Relaxed structures from a DFT study of these cases:
- MoCl5 adsorbed on a full inhibitor layer of 1-hexene (bound by BuCHCH2 → BuCHCH2*; 3.3 per nm²) on bare Mo(110)
- MoCl5 adsorbed on a full inhibitor layer of 1-hexene (bound by BuCHCH2 → BuCHCH2*; 3.3 per nm²), less one molecule per cell, on bare Mo(110)

They can include metastable forms and reference structures, such as a clean host or a free molecule. Learned potentials proposed many of the starting structures, and made any amorphous part.

A slab (C24Cl5H48Mo89, net moment 0.9 μB), relaxed in r2SCAN+rVV10 with the first 44 atoms held:
166
Lattice="12.9631 0 0 -6.1003 11.8623 0 0 0 27.5" pbc="T T F"
Mo 6.482 0 6
Mo 9.15 0.539 6
Mo 11.819 1.078 6
Mo 1.525 1.618 6
Mo 4.194 2.157 6
Mo 6.863 2.696 6
Mo 9.532 3.235 6
Mo -0.762 3.774 6
Mo 1.906 4.314 6
Mo 4.575 4.853 6
Mo 7.244 5.392 6
Mo -3.05 5.931 6
Mo -0.381 6.47 6
Mo 2.288 7.01 6
Mo 4.957 7.549 6
Mo 7.625 8.088 6
Mo -2.669 8.627 6
Mo 0 9.166 6
Mo 2.669 9.706 6
Mo 5.338 10.245 6
Mo -4.957 10.784 6
Mo -2.288 11.323 6
Mo 0 0 8.223
Mo 2.669 0.539 8.223
Mo 5.338 1.078 8.223
Mo 8.007 1.618 8.223
Mo 10.676 2.157 8.223
Mo 0.381 2.696 8.223
Mo 3.05 3.235 8.223
Mo 5.719 3.774 8.223
Mo 8.388 4.314 8.223
Mo -1.906 4.853 8.223
Mo 0.763 5.392 8.223
Mo 3.431 5.931 8.223
Mo 6.1 6.47 8.223
Mo 8.769 7.01 8.223
Mo -1.525 7.549 8.223
Mo 1.144 8.088 8.223
Mo 3.813 8.627 8.223
Mo 6.482 9.166 8.223
Mo -3.813 9.706 8.223
Mo -1.144 10.245 8.223
Mo 1.525 10.784 8.223
Mo 4.194 11.323 8.223
Mo 9.539 3.237 10.4
Mo 1.904 4.316 10.449
Mo -3.037 5.926 10.44
Mo -0.36 6.477 10.425
Mo 4.964 7.538 10.414
Mo 7.601 8.097 10.44
Mo -4.957 10.782 10.433
Mo 0.359 11.861 10.427
Mo 9.145 0.528 10.494
Mo 11.813 1.068 10.478
Mo 1.519 1.634 10.454
Mo 4.197 2.172 10.506
Mo 6.884 2.69 10.471
Mo -0.776 3.776 10.47
Mo 4.556 4.831 10.507
Mo 7.242 5.381 10.485
Mo 2.294 7.018 10.461
Mo -2.668 8.635 10.48
Mo 0.009 9.174 10.457
Mo 2.673 9.711 10.454
Mo 5.329 10.247 10.486
Mo -2.276 11.332 10.454
Mo -1.909 4.877 12.54
Mo 2.591 0.549 12.624
Mo 5.368 1.03 12.603
Mo 8.041 1.65 12.555
Mo 0.361 2.786 12.609
Mo 8.42 4.339 12.586
Mo 0.789 5.439 12.569
Mo 3.387 5.889 12.597
Mo 6.101 6.47 12.566
Mo -1.484 7.59 12.588
Mo 1.109 8.091 12.608
Mo 3.828 8.618 12.553
Mo 6.422 9.146 12.601
Mo -3.818 9.662 12.564
Mo 6.836 11.799 12.621
Mo 10.738 2.147 12.672
Mo 8.796 7.071 12.709
Mo -1.148 10.29 12.735
Mo 1.609 10.738 12.667
Mo 4.188 11.405 12.732
Mo 3.018 3.222 12.756
Mo 5.851 3.879 12.92
C 2.351 9.196 14.289
C 11.454 0.816 14.45
H 8.294 5.133 14.506
H 6.38 6.394 14.54
C -2.815 7.289 14.503
H 3.316 8.598 14.484
C -1.097 2.266 14.554
C 7.364 4.493 14.601
H -1.793 7.752 14.628
C -3.922 8.237 14.644
C 2.602 10.638 14.635
H 12.31 0.139 14.666
H 0.022 2.339 14.678
C 6.135 5.289 14.678
H -3.549 9.286 14.666
H 3.715 10.74 14.73
Cl 6.131 1.868 14.809
Cl 1.678 0.009 14.947
Mo 3.934 0.854 14.855
H 1.607 8.692 14.931
H -1.264 5.025 15.119
H 3.397 5.794 15.1
H -2.858 6.416 15.149
H 6.18 8.6 15.09
H 10.729 0.547 15.216
Cl 2.894 3.057 15.164
Cl -1.317 10.402 15.17
H 7.525 3.761 15.39
H 10.141 3.034 15.571
C 11.226 2.998 15.729
H 4.368 7.126 15.725
H 7.144 9.93 15.736
H 8.651 1.358 15.767
C 8.13 8.029 15.843
H 0.889 11.295 15.767
C 5.3 5.206 15.94
C 4.07 6.091 15.932
H 7.868 6.968 15.928
C 6.879 8.884 15.905
C 1.959 11.153 15.923
C -1.233 4.396 16.03
H 5.02 4.169 16.144
H -0.171 4.36 16.309
H 1.374 6.679 16.444
C 8.636 0.562 16.523
H 4.223 9.429 16.538
H 11.375 2.387 16.632
H -4.228 8.25 16.735
H 2.035 10.358 16.678
H 9.678 0.401 16.823
H 9.875 5.167 16.791
H 5.938 5.511 16.784
H -1.329 7.073 16.865
C -2.056 5.036 17.145
H 2.378 7.991 17.069
C 3.287 6.032 17.235
C 2.079 6.953 17.235
C 6.16 8.771 17.244
H 5.233 10.721 17.189
Cl 3.994 0.875 17.304
C 4.942 9.675 17.324
H 2.978 4.998 17.422
H 5.872 7.73 17.423
H 6.788 1.12 17.483
H 8.297 3.137 17.579
C 7.846 1.022 17.743
C -1.504 6.353 17.668
H -2.128 4.323 17.973
H 6.866 9.033 18.039
H 3.958 6.303 18.058
H -0.552 6.192 18.175
H 1.546 6.916 18.186
C 8.364 2.332 18.317
H 4.428 9.591 18.284
H -2.188 6.813 18.383
H 7.892 0.238 18.508
H 9.413 2.25 18.615
H 7.79 2.638 19.193

A slab (C24Cl5H48Mo89, net moment 2.1 μB), relaxed in r2SCAN+rVV10 with the first 44 atoms held:
166
Lattice="12.9631 0 0 -6.1003 11.8623 0 0 0 27.5" pbc="T T F"
Mo 6.482 0 6
Mo 9.15 0.539 6
Mo 11.819 1.078 6
Mo 1.525 1.618 6
Mo 4.194 2.157 6
Mo 6.863 2.696 6
Mo 9.532 3.235 6
Mo -0.762 3.774 6
Mo 1.906 4.314 6
Mo 4.575 4.853 6
Mo 7.244 5.392 6
Mo -3.05 5.931 6
Mo -0.381 6.47 6
Mo 2.288 7.01 6
Mo 4.957 7.549 6
Mo 7.625 8.088 6
Mo -2.669 8.627 6
Mo 0 9.166 6
Mo 2.669 9.706 6
Mo 5.338 10.245 6
Mo -4.957 10.784 6
Mo -2.288 11.323 6
Mo 0 0 8.223
Mo 2.669 0.539 8.223
Mo 5.338 1.078 8.223
Mo 8.007 1.618 8.223
Mo 10.676 2.157 8.223
Mo 0.381 2.696 8.223
Mo 3.05 3.235 8.223
Mo 5.719 3.774 8.223
Mo 8.388 4.314 8.223
Mo -1.906 4.853 8.223
Mo 0.763 5.392 8.223
Mo 3.431 5.931 8.223
Mo 6.1 6.47 8.223
Mo 8.769 7.01 8.223
Mo -1.525 7.549 8.223
Mo 1.144 8.088 8.223
Mo 3.813 8.627 8.223
Mo 6.482 9.166 8.223
Mo -3.813 9.706 8.223
Mo -1.144 10.245 8.223
Mo 1.525 10.784 8.223
Mo 4.194 11.323 8.223
Mo 6.464 0.007 10.437
Mo 6.872 2.695 10.439
Mo 9.527 3.242 10.403
Mo -0.365 6.468 10.443
Mo 4.964 7.555 10.42
Mo 2.669 9.7 10.441
Mo 9.129 0.529 10.472
Mo 11.831 1.088 10.465
Mo 1.515 1.622 10.499
Mo 4.205 2.155 10.478
Mo -0.783 3.757 10.49
Mo 1.892 4.293 10.472
Mo 4.553 4.851 10.455
Mo 7.238 5.398 10.476
Mo -3.038 5.915 10.451
Mo 2.297 7.013 10.459
Mo 7.605 8.101 10.46
Mo -2.677 8.607 10.469
Mo 0.018 9.161 10.458
Mo 5.342 10.254 10.48
Mo -4.936 10.795 10.461
Mo -2.283 11.308 10.451
Mo 5.423 1.122 12.559
Mo 7.996 1.607 12.565
Mo 10.71 2.135 12.634
Mo 3.056 3.259 12.629
Mo 8.382 4.308 12.567
Mo -1.928 4.855 12.566
Mo 0.765 5.422 12.561
Mo 3.4 5.943 12.58
Mo 6.09 6.443 12.581
Mo -1.528 7.595 12.617
Mo 1.099 8.065 12.605
Mo 3.804 8.676 12.585
Mo 6.428 9.137 12.621
Mo -3.849 9.659 12.616
Mo -1.178 10.22 12.595
Mo 4.222 11.391 12.6
Mo 0.039 0.016 12.66
Mo 2.648 0.506 12.734
Mo 5.738 3.805 12.747
Mo 8.783 7.038 12.72
Mo 1.586 10.765 12.72
Mo 0.356 2.752 12.793
C 11.388 0.647 14.343
C 2.251 9.187 14.285
C 7.059 4.103 14.545
C -2.86 7.297 14.529
H 3.301 8.809 14.54
Cl -1.59 11.85 14.491
H 12.41 0.174 14.583
C 11.54 2.126 14.608
H 8.107 4.516 14.63
C 6.005 5.123 14.594
H 6.456 6.163 14.564
C -3.983 8.235 14.618
H -1.851 7.787 14.667
H 1.536 8.403 14.664
H -3.618 9.3 14.674
Cl 1.838 3.36 14.802
H 3.203 5.838 14.846
H -0.361 2.315 14.854
H 6.097 8.651 14.94
C 1.979 10.498 14.901
H 10.72 0.131 15.048
H 6.961 3.265 15.237
H -1.691 4.777 15.198
H -2.911 6.43 15.181
H 2.899 11.028 15.152
H 9.655 2.787 15.45
Mo 2.31 0.854 15.552
H 4.244 7.047 15.616
H 7.109 9.962 15.606
C 10.717 2.755 15.724
C 5.016 5.032 15.733
C 3.872 6.022 15.725
H 0.015 10.185 15.731
H 6.84 0.849 15.792
H 4.616 4.015 15.781
H 7.702 6.966 15.793
C 8.006 8.02 15.759
C 6.792 8.927 15.772
C 0.986 10.584 16.039
C -1.748 4.138 16.102
H 1.118 6.524 16.125
H 4.107 9.556 16.388
H -0.712 4.054 16.452
C 6.952 0.127 16.614
H 10.794 2.111 16.611
H 5.572 5.161 16.675
H 8.563 8.191 16.69
Cl -3.433 10.71 16.715
H 9.38 5.065 16.757
H 1.333 9.924 16.85
H 9.063 0.503 16.919
Cl 0.457 1.206 16.927
Cl 3.839 1.974 16.933
H 2.055 7.837 16.853
C 3.012 5.899 16.979
H -1.665 6.777 17.025
C 1.779 6.785 16.96
H 2.726 4.851 17.112
C 6.033 8.842 17.092
H 5.156 10.815 17.054
H 6.03 0.195 17.198
C 10.365 4.81 17.173
C 4.837 9.776 17.171
H 7.897 2.689 17.307
H 5.72 7.805 17.267
C 8.128 0.537 17.492
C -1.941 6.041 17.784
H 3.638 6.153 17.842
H 1.203 6.687 17.881
H 6.74 9.091 17.891
H 10.166 4.08 17.963
C 7.947 1.926 18.089
H 4.325 9.691 18.131
H -1.028 5.758 18.311
H 2.142 11.666 18.298
H -2.602 6.534 18.499
H 7.016 1.982 18.659
H 8.77 2.188 18.756

A slab (C24Cl5H48Mo89), relaxed in r2SCAN+rVV10 with the first 44 atoms held:
166
Lattice="12.9631 0 0 -6.1003 11.8623 0 0 0 27.5" pbc="T T F"
Mo 6.482 0 6
Mo 9.15 0.539 6
Mo 11.819 1.078 6
Mo 1.525 1.618 6
Mo 4.194 2.157 6
Mo 6.863 2.696 6
Mo 9.532 3.235 6
Mo -0.762 3.774 6
Mo 1.906 4.314 6
Mo 4.575 4.853 6
Mo 7.244 5.392 6
Mo -3.05 5.931 6
Mo -0.381 6.47 6
Mo 2.288 7.01 6
Mo 4.957 7.549 6
Mo 7.625 8.088 6
Mo -2.669 8.627 6
Mo 0 9.166 6
Mo 2.669 9.706 6
Mo 5.338 10.245 6
Mo -4.957 10.784 6
Mo -2.288 11.323 6
Mo 0 0 8.223
Mo 2.669 0.539 8.223
Mo 5.338 1.078 8.223
Mo 8.007 1.618 8.223
Mo 10.676 2.157 8.223
Mo 0.381 2.696 8.223
Mo 3.05 3.235 8.223
Mo 5.719 3.774 8.223
Mo 8.388 4.314 8.223
Mo -1.906 4.853 8.223
Mo 0.763 5.392 8.223
Mo 3.431 5.931 8.223
Mo 6.1 6.47 8.223
Mo 8.769 7.01 8.223
Mo -1.525 7.549 8.223
Mo 1.144 8.088 8.223
Mo 3.813 8.627 8.223
Mo 6.482 9.166 8.223
Mo -3.813 9.706 8.223
Mo -1.144 10.245 8.223
Mo 1.525 10.784 8.223
Mo 4.194 11.323 8.223
Mo 6.492 0.003 10.408
Mo 1.508 1.619 10.426
Mo 9.522 3.23 10.427
Mo 1.878 4.312 10.447
Mo 9.919 5.915 10.444
Mo -0.387 6.473 10.435
Mo 4.956 7.565 10.432
Mo -2.252 11.277 10.421
Mo 9.143 0.535 10.485
Mo 11.827 1.077 10.452
Mo 4.196 2.165 10.463
Mo 6.849 2.693 10.458
Mo -0.79 3.785 10.467
Mo 4.557 4.862 10.47
Mo 7.228 5.393 10.476
Mo 2.284 7.001 10.475
Mo 7.615 8.101 10.461
Mo -2.691 8.604 10.48
Mo 0.037 9.166 10.471
Mo 2.695 9.703 10.469
Mo 5.356 10.248 10.468
Mo -4.944 10.782 10.473
Mo 2.712 0.45 12.537
Mo 5.406 1.092 12.576
Mo 8.017 1.545 12.6
Mo 3.011 3.17 12.621
Mo 8.337 4.352 12.568
Mo -1.957 4.857 12.588
Mo 0.816 5.35 12.642
Mo 3.407 5.913 12.575
Mo 6.072 6.499 12.574
Mo -1.503 7.549 12.597
Mo 1.099 7.993 12.6
Mo 3.782 8.707 12.617
Mo 6.456 9.185 12.602
Mo -1.118 10.258 12.583
Mo 4.212 11.409 12.617
Mo 0.015 0.048 12.713
Mo 10.656 2.266 12.691
Mo 0.355 2.681 12.66
Mo 8.768 7.046 12.725
Mo -3.82 9.645 12.684
Mo 5.746 3.838 12.816
Mo 1.469 10.723 12.766
C 2.149 9.127 14.312
C 9.704 1.145 14.371
H 6.377 6.303 14.54
C -2.733 6.964 14.502
H 10.061 0.105 14.644
Cl 4.523 2.37 14.593
C 7.051 4.272 14.571
H 8.07 4.752 14.586
C 5.961 5.249 14.628
H 1.525 8.228 14.606
H 3.218 8.9 14.62
H 8.634 1.227 14.696
Mo 2.016 1.601 14.657
H -1.73 7.467 14.656
Cl -2.864 11.128 14.694
Cl 0.821 3.87 14.841
C -3.861 7.867 14.783
C 10.557 2.2 14.942
H 3.184 5.735 14.904
H -3.505 8.896 14.881
C 1.611 10.344 14.942
H -2.721 6.021 15.05
H 6.387 8.552 15.127
Cl 0.104 0.14 15.168
H 11.535 1.833 15.234
H 7.025 3.468 15.305
H 2.396 10.993 15.326
H -0.409 9.775 15.417
H 6.062 0.455 15.646
H 4.055 7.114 15.609
H 9.091 3.602 15.677
C 5.066 5.231 15.85
C 3.802 6.06 15.775
H -1.587 4.695 15.89
H 7.752 6.587 15.918
C 8.152 7.606 15.939
C 0.449 10.251 15.911
C 9.971 3.066 16.029
C 7.041 8.64 16.021
H 7.489 9.635 15.969
H 4.806 4.204 16.112
H 1.069 6.634 16.232
H 4.435 9.516 16.401
C 0.059 11.61 16.478
C -2.025 4.052 16.664
H 5.665 5.592 16.698
H 0.718 9.585 16.745
H 9.604 2.397 16.825
H 8.743 7.669 16.866
H -0.93 11.553 16.945
Cl 2.456 1.763 17.025
C 2.952 5.909 17.032
H 2.073 7.881 16.987
H 8.157 0.35 17.063
H -1.176 3.515 17.1
H 2.634 4.865 17.123
C 1.752 6.839 17.063
H 6.732 2.407 17.158
H 9.358 5.362 17.302
C 6.174 8.554 17.271
C 5.07 9.604 17.289
H 5.489 10.613 17.287
H 5.734 7.555 17.353
C 7.15 0.305 17.496
H -1.472 6.678 17.472
C 10.263 4.91 17.726
H 3.592 6.112 17.899
C 6.746 1.69 17.985
H 1.185 6.73 17.988
H 6.813 8.678 18.152
H 4.431 9.503 18.168
C -1.791 6.001 18.271
H 1.117 11.478 18.345
H 5.74 1.676 18.412
H 9.919 4.266 18.543
H 7.435 2.071 18.741
H -0.89 5.571 18.715
H -2.289 6.599 19.037

A slab (C24Cl5H48Mo89), relaxed in r2SCAN+rVV10 with the first 44 atoms held:
166
Lattice="12.9631 0 0 -6.1003 11.8623 0 0 0 27.5" pbc="T T F"
Mo 6.482 0 6
Mo 9.15 0.539 6
Mo 11.819 1.078 6
Mo 1.525 1.618 6
Mo 4.194 2.157 6
Mo 6.863 2.696 6
Mo 9.532 3.235 6
Mo -0.762 3.774 6
Mo 1.906 4.314 6
Mo 4.575 4.853 6
Mo 7.244 5.392 6
Mo -3.05 5.931 6
Mo -0.381 6.47 6
Mo 2.288 7.01 6
Mo 4.957 7.549 6
Mo 7.625 8.088 6
Mo -2.669 8.627 6
Mo 0 9.166 6
Mo 2.669 9.706 6
Mo 5.338 10.245 6
Mo -4.957 10.784 6
Mo -2.288 11.323 6
Mo 0 0 8.223
Mo 2.669 0.539 8.223
Mo 5.338 1.078 8.223
Mo 8.007 1.618 8.223
Mo 10.676 2.157 8.223
Mo 0.381 2.696 8.223
Mo 3.05 3.235 8.223
Mo 5.719 3.774 8.223
Mo 8.388 4.314 8.223
Mo -1.906 4.853 8.223
Mo 0.763 5.392 8.223
Mo 3.431 5.931 8.223
Mo 6.1 6.47 8.223
Mo 8.769 7.01 8.223
Mo -1.525 7.549 8.223
Mo 1.144 8.088 8.223
Mo 3.813 8.627 8.223
Mo 6.482 9.166 8.223
Mo -3.813 9.706 8.223
Mo -1.144 10.245 8.223
Mo 1.525 10.784 8.223
Mo 4.194 11.323 8.223
Mo 6.491 0.005 10.406
Mo 11.828 1.077 10.449
Mo 1.51 1.617 10.427
Mo 9.519 3.234 10.416
Mo 1.876 4.312 10.45
Mo 9.916 5.916 10.445
Mo -0.385 6.473 10.435
Mo 4.958 7.563 10.437
Mo -2.253 11.278 10.424
Mo 9.141 0.532 10.488
Mo 4.196 2.165 10.467
Mo 6.849 2.689 10.461
Mo -0.787 3.786 10.46
Mo 4.555 4.86 10.474
Mo 7.225 5.394 10.478
Mo 2.285 7 10.477
Mo 7.615 8.101 10.464
Mo -2.692 8.604 10.477
Mo 0.038 9.17 10.469
Mo 2.695 9.701 10.47
Mo 5.353 10.25 10.475
Mo -4.943 10.781 10.473
Mo 2.707 0.448 12.546
Mo 5.398 1.085 12.581
Mo 8.012 1.557 12.602
Mo 3.005 3.165 12.627
Mo 8.33 4.35 12.563
Mo -1.964 4.861 12.581
Mo 0.813 5.352 12.647
Mo 3.402 5.908 12.581
Mo 6.076 6.497 12.58
Mo -1.49 7.551 12.588
Mo 1.102 7.997 12.602
Mo 3.786 8.706 12.618
Mo 6.462 9.186 12.604
Mo -1.112 10.255 12.571
Mo 4.212 11.416 12.63
Mo 0.012 0.048 12.708
Mo 10.65 2.256 12.651
Mo 0.355 2.685 12.66
Mo 8.774 7.046 12.73
Mo -3.815 9.648 12.69
Mo 5.74 3.839 12.826
Mo 1.487 10.733 12.754
C 2.156 9.144 14.31
C 9.72 1.249 14.428
C -2.683 6.916 14.483
Cl 4.504 2.371 14.595
C 7.058 4.267 14.576
H 8.074 4.752 14.582
C 5.964 5.241 14.638
H 6.376 6.297 14.552
H -1.677 7.421 14.631
H 1.519 8.254 14.607
H 3.22 8.906 14.623
H 10.051 0.215 14.716
Mo 1.97 1.603 14.667
Cl -2.934 11.156 14.734
H 8.664 1.38 14.768
C -3.8 7.829 14.793
C 10.654 2.299 14.866
Cl 0.719 3.883 14.864
H 3.184 5.676 14.888
H -3.423 8.848 14.908
C 1.633 10.371 14.934
H -2.655 5.972 15.034
H 11.616 1.888 15.146
H 6.469 8.531 15.143
Cl 0.066 0.119 15.163
H 7.043 3.462 15.311
H 2.422 11.005 15.337
H -0.414 9.849 15.351
H 6.177 0.525 15.624
H 4.019 7.081 15.591
H 9.243 3.718 15.681
H -2.03 4.216 15.733
C 3.784 6.024 15.765
C 10.259 3.361 15.854
C 5.062 5.218 15.857
H 7.81 6.543 15.92
C 0.445 10.296 15.872
C 8.218 7.558 15.952
C 7.113 8.6 16.045
H 7.568 9.594 16.009
H 4.82 4.189 16.127
H 1.051 6.574 16.145
H 4.518 9.483 16.377
C 0.078 11.66 16.445
H 5.651 5.599 16.704
H 0.674 9.611 16.704
H -0.942 11.645 16.84
H 8.813 7.605 16.877
Cl 2.399 1.795 17.033
C 2.913 5.865 17.007
C 1.692 6.77 17.011
H 1.99 7.821 16.976
H 2.614 4.816 17.098
H 8.162 0.222 17.201
H 6.97 2.408 17.167
C 10.371 2.871 17.301
H 5.787 7.505 17.344
C 6.229 8.503 17.281
C 5.124 9.553 17.288
H 5.539 10.562 17.322
H 9.71 2.007 17.433
H -2.01 5.693 17.386
C 7.121 0.279 17.543
H 11.393 2.514 17.477
H 3.532 6.085 17.886
H 1.088 6.623 17.909
C 6.806 1.701 17.986
H 9.004 4.312 18.136
H 4.457 9.431 18.144
H 6.852 8.617 18.176
H 5.76 1.794 18.288
C 10.023 3.951 18.323
C -1.966 5.126 18.319
H -0.938 4.774 18.44
H 0.948 11.461 18.399
H 7.434 2.017 18.821
H -2.181 5.822 19.132
H 10.008 3.502 19.32

A slab (C24H48Mo88), relaxed in r2SCAN+rVV10 with the first 44 atoms held:
160
Lattice="12.9631 0 0 -6.1003 11.8623 0 0 0 27.5" pbc="T T F"
Mo 6.482 0 6
Mo 9.15 0.539 6
Mo 11.819 1.078 6
Mo 1.525 1.618 6
Mo 4.194 2.157 6
Mo 6.863 2.696 6
Mo 9.532 3.235 6
Mo -0.762 3.774 6
Mo 1.906 4.314 6
Mo 4.575 4.853 6
Mo 7.244 5.392 6
Mo -3.05 5.931 6
Mo -0.381 6.47 6
Mo 2.288 7.01 6
Mo 4.957 7.549 6
Mo 7.625 8.088 6
Mo -2.669 8.627 6
Mo 0 9.166 6
Mo 2.669 9.706 6
Mo 5.338 10.245 6
Mo -4.957 10.784 6
Mo -2.288 11.323 6
Mo 0 0 8.223
Mo 2.669 0.539 8.223
Mo 5.338 1.078 8.223
Mo 8.007 1.618 8.223
Mo 10.676 2.157 8.223
Mo 0.381 2.696 8.223
Mo 3.05 3.235 8.223
Mo 5.719 3.774 8.223
Mo 8.388 4.314 8.223
Mo -1.906 4.853 8.223
Mo 0.763 5.392 8.223
Mo 3.431 5.931 8.223
Mo 6.1 6.47 8.223
Mo 8.769 7.01 8.223
Mo -1.525 7.549 8.223
Mo 1.144 8.088 8.223
Mo 3.813 8.627 8.223
Mo 6.482 9.166 8.223
Mo -3.813 9.706 8.223
Mo -1.144 10.245 8.223
Mo 1.525 10.784 8.223
Mo 4.194 11.323 8.223
Mo 6.473 0.01 10.424
Mo 9.524 3.243 10.412
Mo -0.373 6.473 10.428
Mo 4.963 7.551 10.443
Mo 9.134 0.531 10.487
Mo 11.818 1.086 10.455
Mo 1.535 1.629 10.46
Mo 4.206 2.173 10.478
Mo 6.868 2.685 10.46
Mo -0.778 3.765 10.469
Mo 1.893 4.3 10.457
Mo 4.556 4.856 10.465
Mo 7.239 5.395 10.492
Mo -3.043 5.916 10.455
Mo 2.295 7.011 10.472
Mo 7.609 8.095 10.472
Mo -2.684 8.618 10.475
Mo 0.022 9.173 10.461
Mo 2.687 9.697 10.458
Mo 5.332 10.231 10.464
Mo -4.953 10.788 10.461
Mo -2.286 11.32 10.455
Mo -6.021 11.828 12.521
Mo 2.687 0.551 12.621
Mo 5.332 1.048 12.579
Mo 7.974 1.601 12.562
Mo 10.74 2.121 12.644
Mo 3.021 3.196 12.607
Mo 8.382 4.322 12.584
Mo -1.93 4.86 12.558
Mo 0.754 5.359 12.574
Mo 3.383 5.895 12.585
Mo 6.098 6.455 12.61
Mo -1.505 7.574 12.605
Mo 1.102 8.044 12.602
Mo 3.8 8.686 12.617
Mo 6.442 9.144 12.613
Mo -3.764 9.691 12.637
Mo -1.13 10.251 12.582
Mo 4.25 11.39 12.644
Mo 0.365 2.707 12.705
Mo 1.554 10.775 12.728
Mo 5.735 3.8 12.753
Mo 8.798 7.053 12.757
C 2.169 9.202 14.309
C 10.831 0.969 14.572
C 11.799 2.114 14.616
C 7.046 4.049 14.56
H 8.078 4.499 14.648
C 5.961 5.039 14.622
H 6.374 6.093 14.643
C -2.806 7.273 14.556
H 1.482 8.366 14.635
H 3.219 8.893 14.615
H -1.768 7.71 14.66
C -3.876 8.277 14.651
H -3.429 9.319 14.664
H 5.18 11.829 14.746
H -0.106 1.77 14.751
H 3.151 5.774 14.854
H 6.297 8.922 14.941
C 1.747 10.489 14.907
H 9.98 1.094 15.244
H 6.983 3.199 15.238
H -2.875 6.412 15.224
H 2.583 11.067 15.305
H 5.773 0.545 15.429
H -0.85 4.071 15.441
H -0.28 9.942 15.366
H 10.434 3.543 15.45
C -1.497 3.205 15.627
H 4.252 6.927 15.634
H 4.494 3.879 15.682
C 4.93 4.886 15.727
C 3.824 5.922 15.733
H 7.324 10.149 15.706
C 8.119 8.15 15.814
C 6.956 9.122 15.819
C 0.554 10.481 15.841
H 7.743 7.12 15.861
H 7.947 1.229 16.162
H 1.189 6.86 16.219
H 4.302 9.889 16.231
C 0.087 11.858 16.29
H 5.456 4.945 16.693
H 8.69 8.296 16.744
H 0.814 9.903 16.744
C 7.284 0.834 16.942
H 2.462 4.863 17.011
C 2.948 5.845 16.978
C 1.903 6.949 17.043
H 2.374 7.934 16.973
H -0.742 11.732 16.996
C -1.369 2.753 17.082
H -1.05 5.59 17.114
H 5.699 7.984 17.138
C 6.093 9.005 17.07
C 4.949 10.007 17.104
H 5.326 11.034 17.093
H 11.01 1.835 17.216
H 6.048 2.599 17.188
H -0.323 2.489 17.288
H 7.911 0.191 17.572
C 6.73 1.981 17.776
H 10.074 4.053 17.867
H 3.597 5.898 17.86
H 1.337 6.914 17.975
H 6.732 9.142 17.95
H 4.331 9.886 17.996
C -1.843 3.804 18.083
C -1.001 5.073 18.074
H 7.522 2.628 18.158
H 0.05 4.838 18.263
H 6.165 1.599 18.63
H -1.329 5.777 18.842
H 11.13 3.37 19.088
